Formula	Space group	Theory	Remark	net magnetic moment μ [μ_B/atom]
YOCl	R-3m	r2SCAN+D4	-	0.00
Li2VOF4	Cmcm	r2SCAN+U	the magnetic order is undecided	0.12
Ga11Fe2Lu2	I4/mmm	r²SCAN	-	0.00
MnScTiO4	C2/c	r2SCAN+U	-	0.00
Rh2MnSe4	Fd-3m	r²SCAN	-	0.00
Hg2CsCl3	P4/mmm	HSE06	-	0.00
Eu2LiNaF6	R-3	r2SCAN+rVV10	-	1.40
K3SiF7	P4/mbm	r²SCAN	-	0.00
MoSbTe2	P-3m1	r2SCAN+D4	-	0.00
PbPt7PdRe	I4/mmm	r²SCAN	-	0.00
cubic potassium magnesium chloride	-	r²SCAN	-	0.00
ZnTiN2	Pna21	HSE06	-	0.00
ordered Ba0.25Sr0.75S	I4/mmm	r²SCAN	-	0.00
Ga3O6B	P63/m	r²SCAN	-	0.00
PtNaAs	Cmcm	r²SCAN	-	0.00
VCrAsBr2	P-3m1	r2SCAN+rVV10	-	0.00